Simulation summary

LDA run on wurtzite ZnO with 25% Be on the cation sublattice, (0001)-oriented film at +3% biaxial strain, single Zn36Be12O48 special quasirandom structure (remark: not checked against measurements) finished: lattice constant a = 3.146 Å, c = 4.798 Å
HSE06 ΔSCF on r²SCAN+rVV10 geometries run on SiO2 (amorphous, dried, strained and exposed Si, free OH: 1.4/nm²), C atom (in C2H4O; bonded to 3 H and C) of reacted MeCHO (inserted into a surface Si-O bond), surface coverage 0.69 nm⁻² (remark: its lab check passed, but had no case like this; one small patch, and a learned potential made the glass; the surface is metastable, as it has a lower form; other products may be lower) finished: C 1s core-level binding energy (CLBE, from the surface's pre-adsorption vacuum level, aligned to one measured peak) = 290.45 eV
r²SCAN ΔSCF run on amorphous mixed oxide of indium, gallium and zinc in the atomic proportions 3:1:2, O atom (of those within 4 Å) whose 1s level changes most at an O vacancy holding one H (charge -1; with two electrons trapped on metals) (remark: not checked against measurements; a learned potential made the glass; most sites may ionize in a larger cell; some sites include a lasting rearrangement of the glass; most sites are probably less stable than at charge +1) finished: 1σ width of the O 1s core-level shift (CLS) distribution for 10 sites = 0.46 eV
RPBE on r²SCAN+rVV10 geometries run on shorted metal-ferroelectric-metal structure of Pca2_1 Hf0.5Zr0.5O2(111) with Ru(0001) as top and bottom electrodes, 6 cation planes thick, ordered alloy, at -2% biaxial strain, hcp Ru strained to fit the film, abrupt single-domain model, polarization counted from cubic fluorite (remark: the same calculation in HSE06 missed its lab check) finished: electron Schottky barrier height with polarization pointing away from the interface = 1.63 eV, n-type Schottky barrier with polarisation pointing towards the interface = 1.85 eV, Φ_p (P pointing away from the interface) = 2.56 eV, depth of the valence-band maximum below the electrode Fermi level (P toward the interface) = 2.35 eV
DD-PBE0 on HSE06 geometries run on rutile SnO2 (P42/mnm), Fe on Sn's site, charge -1, spin 5/2, about D2h symmetry, nucleus: O with 3 Sn at 2.05 to 2.07 Å, 4.67 Å from the atom with the most spin, mean of 2 alike finished: isotropic ¹⁷O HFCC = -1.32 MHz, ¹⁷O anisotropic hfi parameter (A∥ − a)/2 = -0.25 MHz, ¹⁷O quadrupolar coupling constant C_Q = 6.47 MHz, integrated spin magnetization in the atom's Voronoi volume = 0.006 electrons
LDA on rescaled PBEsol geometries run on Cu (Fm-3m), (701) slab, miscut from (100), without reconstruction (remark: not checked against measurements) finished: surface energy per unit area = 2.07 J m⁻²; vs observed: Cu (fcc, Fm-3m): mean surface energy = 1.7 J/m²
CCSD(T)//ωB97X-D3(BJ) run on SiH3 + Br⁺ + 2e⁻ channel in the electron ionization of gas-phase SiH3Br (remark: not checked against measurements) finished: thermochemical onset at 0 K = 15.55 eV
r²SCAN+rVV10 run on 5-atom Sn cluster on the Ru(0001) surface, most stable cluster geometry obtained, surface reaction not included (remark: this method missed its lab check) finished: binding energy per atom relative to isolated adatoms (positive = bound) = 0.17 eV, average energy per atom needed to remove all atoms of the cluster from the surface to vacuum as free atoms = 4.87 eV, ΔE of fission into supported clusters of size 3 and 2 = 0.26 eV
transition-state theory on rev-vdW-DF2//r²SCAN+rVV10 run on clean C54-TiSi2(001), reaction Ru(tmm)(CO)3 → Ru(CO)3* + tmm* (Ru(tmm)(CO)3 = tricarbonyl(trimethylenemethane)ruthenium), cell footprint 1.57 nm², gas pressure set to 10 Pa (remark: this method missed its lab check on sticking probabilities; from a constrained structure, not a true saddle; the slab has a lower form; with estimated vibrations) finished: Arrhenius activation energy of the reaction from the adsorbed state at 250 °C = 0.36 eV, decadic logarithm of the rate coefficient in s⁻¹ for reaction out of the adsorbed state at 250 °C = 11.2, log10 of the rate constant of the reverse reaction in s⁻¹ at 250 °C = -0.9, base-10 logarithm of the reactive sticking coefficient, 250 °C = 0.0
r²SCAN + spin-orbit coupling run on platinum germanide Pt3Ge2 (Cmcm), structure optimized with r2SCAN, axes chosen so that b > c > a finished: ρ₀λ product along a (constant mean free path approximation) = 9.73 ×10⁻¹⁶ Ω m², ρ₀λ product along b (constant mean free path approximation) = 17.8 ×10⁻¹⁶ Ω m², (ρ₀λ)_c, constant mean free path = 17.6 ×10⁻¹⁶ Ω m², product of bulk resistivity and electron mean free path ρ_0λ (constant λ, conductivity averaged over directions) = 13.9 ×10⁻¹⁶ Ω m²
r²SCAN+rVV10 run on a shorted capacitor of wurtzite AlN (0001) between Cu(001) electrodes, 8 cation planes thick, fcc Cu strained to fit the film, abrupt single-domain model, planes counted from the interface that the polarization points away from (remark: not checked against measurements; the electrode is strained by up to 6.4%) finished: out-of-plane polar offset Δz(cation–anion) at cation plane 7 = 0.57 Å, out-of-plane polar offset Δz(cation–anion) at cation plane 8 = 0.62 Å
HSE06 ΔSCF on r²SCAN geometries run on a-In2O3, O atom (neighbours In at 2.09 Å (which has 6 O), In at 2.09 Å (5 O), In at 2.23 Å (5 O); 3.59 Å from the defect) at an O vacancy (charge +2; the missing O was bonded to 3 In; nearest metals In at 2.5 Å, In at 2.9 Å, In at 3.2 Å, In at 3.6 Å and In at 3.8 Å) (remark: not checked against measurements; a learned potential made the glass; includes a lasting rearrangement of the glass; without the cell's charged background, about 0.2 eV higher per unit of positive charge) finished: O 1s XPS binding energy shift vs. the mean over O atoms in the defect-free film = -0.34 eV